Relaxed structures from a DFT study of NH2NH adsorbed on Mo(321) precovered with 2.7 CH2CHCH2 per nm²

They can include metastable forms and reference structures, such as a clean host or a free molecule. Learned potentials proposed many of the starting structures, and made any amorphous part.

A slab (C9H18Mo66N2), relaxed in rev-vdW-DF2 with the first 30 atoms held:
95
Lattice="9.9571 0 0 -1.9914 11.1768 0 0 0 25" pbc="T T F"
Mo 0 0 6
Mo 7.966 1.863 6
Mo 5.974 3.726 6
Mo 3.983 5.588 6
Mo 1.991 7.451 6
Mo 0 9.314 6
Mo 2.987 0.532 6.841
Mo 0.996 2.395 6.841
Mo 8.961 4.258 6.841
Mo 6.97 6.121 6.841
Mo 4.978 7.983 6.841
Mo 2.987 9.846 6.841
Mo 5.974 1.065 7.683
Mo 3.983 2.927 7.683
Mo 1.991 4.79 7.683
Mo 0 6.653 7.683
Mo 7.966 8.516 7.683
Mo 5.974 10.379 7.683
Mo 8.961 1.597 8.525
Mo 6.97 3.46 8.525
Mo 4.978 5.322 8.525
Mo 2.987 7.185 8.525
Mo 0.996 9.048 8.525
Mo -0.996 10.911 8.525
Mo 3.983 0.266 9.366
Mo 1.991 2.129 9.366
Mo 0 3.992 9.366
Mo 7.966 5.854 9.366
Mo 5.974 7.717 9.366
Mo 3.983 9.58 9.366
Mo 6.989 0.808 10.21
Mo 4.998 2.675 10.214
Mo 2.991 4.543 10.238
Mo 1.019 6.384 10.218
Mo -0.979 8.246 10.219
Mo 6.989 10.12 10.216
Mo 0.039 1.325 11.036
Mo 6.003 5.051 11.043
Mo 2.03 8.746 11.032
Mo 0.032 10.623 11.045
Mo 8.003 3.177 11.076
Mo 4.015 6.901 11.085
Mo 4.971 0.004 11.848
Mo 3 1.858 11.876
Mo 0.992 3.738 11.916
Mo -0.978 5.596 11.898
Mo 6.962 7.454 11.884
Mo 5.007 9.317 11.898
Mo 4.043 4.187 12.749
Mo 7.989 9.83 12.721
Mo 7.954 0.516 12.757
Mo 5.986 2.366 12.756
Mo 0.011 7.96 12.751
Mo 2.001 6.11 12.909
Mo 1.018 10.371 13.438
Mo 1.021 1.043 13.492
Mo 9.005 2.903 13.486
Mo 6.974 4.811 13.496
Mo 4.957 6.642 13.503
Mo 3.021 8.597 13.526
Mo 3.924 1.548 14.326
Mo 2.059 3.506 14.289
Mo 7.904 7.281 14.292
Mo 6.047 9.082 14.331
Mo 3.998 10.952 14.308
Mo -0.181 5.318 14.4
C 3.016 6.843 15.047
C 2.027 5.697 15.161
C 8.136 3.968 15.437
H 4.049 6.492 15.388
C 2.254 0.159 15.455
H 1.151 0.476 15.517
H 7.005 4.183 15.485
H 8.255 2.871 15.637
H 2.625 4.851 15.649
C 2.643 8.146 15.648
H 0.311 10.252 15.7
H 8.838 0.235 15.755
H 1.255 5.981 15.92
H 1.602 8.197 15.991
N 5.157 10.25 15.978
N 6.58 10.443 15.998
C 2.847 2.428 16.233
C 8.631 6.242 16.244
C 3.112 1.002 16.292
H 1.734 2.659 16.27
C 8.926 4.816 16.328
H 7.514 6.454 16.256
H 3.349 8.521 16.398
H 3.403 3.055 16.94
H 4.827 9.865 16.869
H 7.036 10.109 16.854
H -0.811 6.897 16.961
H 3.732 0.556 17.075
H -0.433 4.383 17.137

A slab (C9H18Mo66N2), relaxed in rev-vdW-DF2 with the first 30 atoms held:
95
Lattice="9.9571 0 0 -1.9914 11.1768 0 0 0 25" pbc="T T F"
Mo 0 0 6
Mo 7.966 1.863 6
Mo 5.974 3.726 6
Mo 3.983 5.588 6
Mo 1.991 7.451 6
Mo 0 9.314 6
Mo 2.987 0.532 6.841
Mo 0.996 2.395 6.841
Mo 8.961 4.258 6.841
Mo 6.97 6.121 6.841
Mo 4.978 7.983 6.841
Mo 2.987 9.846 6.841
Mo 5.974 1.065 7.683
Mo 3.983 2.927 7.683
Mo 1.991 4.79 7.683
Mo 0 6.653 7.683
Mo 7.966 8.516 7.683
Mo 5.974 10.379 7.683
Mo 8.961 1.597 8.525
Mo 6.97 3.46 8.525
Mo 4.978 5.322 8.525
Mo 2.987 7.185 8.525
Mo 0.996 9.048 8.525
Mo -0.996 10.911 8.525
Mo 3.983 0.266 9.366
Mo 1.991 2.129 9.366
Mo 0 3.992 9.366
Mo 7.966 5.854 9.366
Mo 5.974 7.717 9.366
Mo 3.983 9.58 9.366
Mo 6.987 0.811 10.207
Mo 4.999 2.675 10.217
Mo 2.992 4.544 10.239
Mo 1.021 6.384 10.218
Mo -0.978 8.248 10.221
Mo 6.987 10.12 10.212
Mo 0.037 1.318 11.039
Mo 6.002 5.05 11.045
Mo 2.027 8.748 11.031
Mo 8.004 3.179 11.076
Mo 4.015 6.904 11.085
Mo 0.031 10.622 11.051
Mo 4.972 0.005 11.855
Mo 2.996 1.859 11.878
Mo 0.994 3.736 11.915
Mo -0.974 5.596 11.9
Mo 6.978 7.447 11.866
Mo 5.001 9.322 11.897
Mo 7.962 0.525 12.749
Mo 7.957 9.821 12.742
Mo 5.985 2.359 12.76
Mo 4.042 4.179 12.752
Mo 0.017 7.962 12.755
Mo 2.01 6.113 12.91
Mo 1.015 10.37 13.444
Mo 1.013 1.042 13.497
Mo 9.002 2.907 13.482
Mo 6.975 4.814 13.493
Mo 4.987 6.676 13.502
Mo 3.018 8.607 13.537
Mo 3.916 1.548 14.325
Mo 2.058 3.504 14.292
Mo 7.917 7.28 14.293
Mo 6 9.068 14.291
Mo 4.009 10.944 14.326
Mo -0.177 5.319 14.397
C 3.033 6.837 15.047
C 2.035 5.7 15.16
C 8.136 3.968 15.446
H 4.066 6.469 15.373
C 2.243 0.156 15.46
H 1.139 0.46 15.528
H 7.007 4.195 15.485
H 8.242 2.878 15.67
H 2.623 4.849 15.652
C 2.69 8.137 15.667
H 0.307 10.25 15.707
H 8.626 0.584 15.802
H 1.262 5.99 15.916
N 5.316 10.272 15.92
H 1.652 8.21 16.017
C 2.841 2.426 16.233
C 8.634 6.247 16.241
H 7.515 6.463 16.243
C 3.105 1 16.29
H 1.727 2.654 16.268
C 8.923 4.823 16.331
H 3.402 8.482 16.426
N 8.246 0.01 16.572
H 4.782 9.835 16.682
H 3.395 3.051 16.941
H 7.053 10.62 16.897
H -0.814 6.904 16.959
H 3.735 0.557 17.067
H -0.432 4.393 17.137

A slab (C9H18Mo66N2), relaxed in rev-vdW-DF2 with the first 30 atoms held:
95
Lattice="9.9571 0 0 -1.9914 11.1768 0 0 0 25" pbc="T T F"
Mo 0 0 6
Mo 7.966 1.863 6
Mo 5.974 3.726 6
Mo 3.983 5.588 6
Mo 1.991 7.451 6
Mo 0 9.314 6
Mo 2.987 0.532 6.841
Mo 0.996 2.395 6.841
Mo 8.961 4.258 6.841
Mo 6.97 6.121 6.841
Mo 4.978 7.983 6.841
Mo 2.987 9.846 6.841
Mo 5.974 1.065 7.683
Mo 3.983 2.927 7.683
Mo 1.991 4.79 7.683
Mo 0 6.653 7.683
Mo 7.966 8.516 7.683
Mo 5.974 10.379 7.683
Mo 8.961 1.597 8.525
Mo 6.97 3.46 8.525
Mo 4.978 5.322 8.525
Mo 2.987 7.185 8.525
Mo 0.996 9.048 8.525
Mo -0.996 10.911 8.525
Mo 3.983 0.266 9.366
Mo 1.991 2.129 9.366
Mo 0 3.992 9.366
Mo 7.966 5.854 9.366
Mo 5.974 7.717 9.366
Mo 3.983 9.58 9.366
Mo 6.993 0.801 10.211
Mo 4.982 2.679 10.219
Mo 3.01 4.518 10.215
Mo 1.008 6.389 10.235
Mo -0.97 8.241 10.217
Mo 6.99 10.118 10.218
Mo 8.002 3.175 11.034
Mo 0.045 10.614 11.05
Mo 0.035 1.312 11.055
Mo 6.016 5.032 11.072
Mo 4.026 6.889 11.064
Mo 2.031 8.749 11.058
Mo 3.003 1.873 11.874
Mo 1.028 3.705 11.899
Mo -0.973 5.573 11.898
Mo 6.99 7.443 11.858
Mo 5.005 9.324 11.886
Mo 2.997 11.161 11.854
Mo 6.015 2.311 12.729
Mo 2.021 6.031 12.749
Mo 8.005 9.825 12.735
Mo 7.987 0.507 12.77
Mo 4.002 4.224 12.877
Mo 0.026 7.98 12.862
Mo 1.071 1.007 13.477
Mo 8.957 2.918 13.485
Mo 6.942 4.797 13.492
Mo 4.959 6.713 13.484
Mo 2.987 8.47 13.473
Mo 1.06 10.426 13.466
Mo 4.106 1.587 14.285
Mo -0.012 5.357 14.255
Mo 7.896 7.216 14.301
Mo 5.921 9.041 14.333
Mo 4.023 10.959 14.306
Mo 1.791 3.42 14.443
C 4.992 4.878 14.899
C 1.055 8.592 14.894
C 4.05 3.772 15.321
C 0.031 7.545 15.294
H 2.065 8.246 15.312
H 6.015 4.626 15.35
H 4.679 5.837 15.422
H 0.83 9.557 15.447
H 8.873 2.722 15.521
H 0.576 0.821 15.553
C -0.196 3.45 15.686
H 0.597 6.652 15.738
C 1.391 1.556 15.827
H 3.115 4.23 15.788
N 4.985 10.034 16.004
H 8.629 0.072 16.131
C 4.582 2.652 16.133
C -1.142 7.953 16.117
H -0.616 4.323 16.244
N 6.396 10.252 16.177
H 2.189 1.044 16.376
H 5.645 2.714 16.394
C 0.936 2.818 16.358
H -1.174 9.022 16.366
H 4.579 9.54 16.803
H 3.956 2.363 16.986
H 8.626 7.3 16.982
H 6.782 9.798 17.012
H 1.332 3.23 17.292

A slab (C9H18Mo66N2), relaxed in rev-vdW-DF2 with the first 30 atoms held:
95
Lattice="9.9571 0 0 -1.9914 11.1768 0 0 0 25" pbc="T T F"
Mo 0 0 6
Mo 7.966 1.863 6
Mo 5.974 3.726 6
Mo 3.983 5.588 6
Mo 1.991 7.451 6
Mo 0 9.314 6
Mo 2.987 0.532 6.841
Mo 0.996 2.395 6.841
Mo 8.961 4.258 6.841
Mo 6.97 6.121 6.841
Mo 4.978 7.983 6.841
Mo 2.987 9.846 6.841
Mo 5.974 1.065 7.683
Mo 3.983 2.927 7.683
Mo 1.991 4.79 7.683
Mo 0 6.653 7.683
Mo 7.966 8.516 7.683
Mo 5.974 10.379 7.683
Mo 8.961 1.597 8.525
Mo 6.97 3.46 8.525
Mo 4.978 5.322 8.525
Mo 2.987 7.185 8.525
Mo 0.996 9.048 8.525
Mo -0.996 10.911 8.525
Mo 3.983 0.266 9.366
Mo 1.991 2.129 9.366
Mo 0 3.992 9.366
Mo 7.966 5.854 9.366
Mo 5.974 7.717 9.366
Mo 3.983 9.58 9.366
Mo 6.985 0.807 10.208
Mo 4.989 2.679 10.226
Mo 3.003 4.515 10.203
Mo 1.022 6.388 10.222
Mo -0.975 8.247 10.212
Mo 6.983 10.121 10.207
Mo 0.032 1.321 11.035
Mo 2.039 8.772 11.043
Mo 8.002 3.174 11.065
Mo 5.994 5.063 11.067
Mo 4.027 6.881 11.098
Mo 0.032 10.62 11.056
Mo 4.97 0.013 11.86
Mo 2.983 1.862 11.9
Mo 1.01 3.72 11.905
Mo -0.996 5.595 11.877
Mo 6.974 7.462 11.897
Mo 4.989 9.312 11.879
Mo 8.005 0.521 12.728
Mo 1.969 6.122 12.7
Mo 7.989 9.836 12.718
Mo 5.992 2.368 12.753
Mo 4.03 4.224 12.823
Mo 0.029 7.965 12.758
Mo 0.999 1.055 13.517
Mo 9.012 2.896 13.472
Mo 7.055 4.81 13.469
Mo 3.021 8.541 13.512
Mo 1.025 10.362 13.451
Mo 4.971 6.689 13.621
Mo 3.885 1.518 14.345
Mo 1.994 3.562 14.35
Mo -0.117 5.339 14.326
Mo 7.981 7.295 14.294
Mo 5.943 9.064 14.33
Mo 3.987 11.003 14.252
N 4.265 5.037 14.831
C 2.174 0.128 15.441
H 4.861 4.395 15.369
H 2.61 6.06 15.436
H 1.062 0.41 15.519
C 8.235 3.973 15.464
H 7.119 4.235 15.508
N 2.988 5.113 15.601
H 8.332 2.888 15.708
C 4.383 7.918 15.73
H 3.297 8.241 15.743
H 0.255 10.214 15.655
C 2.803 2.375 16.25
C 8.779 6.27 16.224
H 4.487 6.916 16.159
C 4.965 10.28 16.167
C 3.033 0.949 16.292
H 1.698 2.644 16.276
C 9.058 4.845 16.302
H 7.666 6.493 16.273
H 3.854 10.505 16.311
C 5.266 8.88 16.392
H 3.172 4.984 16.608
H 5.571 11.02 16.703
H -0.626 6.924 16.911
H 3.362 2.962 16.992
H 3.66 0.485 17.057
H -0.252 4.418 17.074
H 5.958 8.546 17.169

A slab (C9H18Mo66N2), relaxed in rev-vdW-DF2 with the first 30 atoms held:
95
Lattice="9.9571 0 0 -1.9914 11.1768 0 0 0 25" pbc="T T F"
Mo 0 0 6
Mo 7.966 1.863 6
Mo 5.974 3.726 6
Mo 3.983 5.588 6
Mo 1.991 7.451 6
Mo 0 9.314 6
Mo 2.987 0.532 6.841
Mo 0.996 2.395 6.841
Mo 8.961 4.258 6.841
Mo 6.97 6.121 6.841
Mo 4.978 7.983 6.841
Mo 2.987 9.846 6.841
Mo 5.974 1.065 7.683
Mo 3.983 2.927 7.683
Mo 1.991 4.79 7.683
Mo 0 6.653 7.683
Mo 7.966 8.516 7.683
Mo 5.974 10.379 7.683
Mo 8.961 1.597 8.525
Mo 6.97 3.46 8.525
Mo 4.978 5.322 8.525
Mo 2.987 7.185 8.525
Mo 0.996 9.048 8.525
Mo -0.996 10.911 8.525
Mo 3.983 0.266 9.366
Mo 1.991 2.129 9.366
Mo 0 3.992 9.366
Mo 7.966 5.854 9.366
Mo 5.974 7.717 9.366
Mo 3.983 9.58 9.366
Mo 6.989 0.798 10.218
Mo 4.983 2.667 10.235
Mo 3.013 4.52 10.22
Mo 1.017 6.39 10.214
Mo -0.972 8.25 10.212
Mo 6.973 10.139 10.222
Mo 7.996 3.164 11.039
Mo 4.03 6.889 11.05
Mo 0.029 10.633 11.04
Mo 0.03 1.313 11.078
Mo 6.01 5.028 11.063
Mo 2.036 8.768 11.063
Mo 1.026 3.703 11.848
Mo 4.997 -0.001 11.895
Mo 2.997 1.852 11.887
Mo -0.972 5.581 11.902
Mo 6.985 7.442 11.855
Mo 4.999 9.336 11.915
Mo 1.991 6.104 12.744
Mo 0.008 7.954 12.74
Mo 8.015 9.771 12.725
Mo 5.996 2.331 12.751
Mo 7.97 0.537 12.91
Mo 3.998 4.259 12.863
Mo 0.988 1.059 13.503
Mo 6.942 4.769 13.465
Mo 5.018 6.726 13.475
Mo 3.025 8.489 13.47
Mo 0.995 10.375 13.485
Mo 8.965 2.995 13.55
Mo 6.077 9.03 14.239
Mo 3.983 1.659 14.308
Mo 1.948 3.484 14.277
Mo -0.029 5.31 14.298
Mo 7.98 7.23 14.305
Mo 3.789 10.908 14.405
C 5.003 4.936 14.914
C 9.008 1.185 15.056
C 8.031 0.03 15.154
C 3.953 3.934 15.338
H 6.006 4.583 15.33
H 0.094 0.821 15.362
H 4.799 5.918 15.449
C 2.18 9.494 15.422
H 1.051 9.709 15.473
H 2.329 8.393 15.593
C 8.667 2.481 15.684
H 6.607 10.345 15.682
H 4.473 3.053 15.816
H 7.231 0.317 15.889
N -0.996 6.277 15.956
H 7.636 2.555 16.054
C 2.743 4.386 16.077
C 4.631 0.566 16.298
H 3.517 0.757 16.294
H 2.689 5.457 16.306
H 0.5 7.566 16.319
C 2.964 10.326 16.328
H 9.406 2.856 16.401
H 8.458 5.617 16.558
N -0.303 7.205 16.845
H 2.475 3.749 16.935
H 5.137 1.195 17.041
H -0.917 8.014 17.015
H 3.587 9.877 17.107
